formula	space group	case	theory	remark	isotropic HFCC of niobium-93 [MHz]
monoclinic HfO2	P21/c	Nb on Hf's site next to a vacancy of O, charge +2, spin 1/2, on the O site with 3 Hf at a mean 2.08 Å, about C1 symmetry, nucleus: Nb with 6 O at 1.92 to 2.24 Å, part of the defect and with the most spin	HSE06	transition-metal guests' couplings missed their lab check; much of the isotropic part may be the PAW potential's error; the PAW potential put a test molecule's isotropic part far off; the orbital term is left out, and may be large	151
zinc-blende SiGe	-	Nb_Si defect, an ordered alloy, charge -1, spin 1, about Td symmetry, nucleus: Nb with 4 Ge at 2.53 Å, part of the defect and with the most spin	HSE06	transition-metal guests' couplings missed their lab check; much of the isotropic part may be the PAW potential's error; the PAW potential put a test molecule's isotropic part far off; the orbital term is left out, and may be large	-47.8
β-Si₃N₄	-	Nb_Si defect, charge 0, spin 1/2, about Cs symmetry, nucleus: Nb with 5 N at 1.94 to 2.76 Å, part of the defect and with the most spin	r2SCAN on HSE06 geometries	transition-metal guests' couplings missed their lab check; much of the isotropic part may be the PAW potential's error; the PAW potential put a test molecule's isotropic part far off; the orbital term is left out, and may be large; in a test radical the isotropic part was over 25% off the all-electron value	-210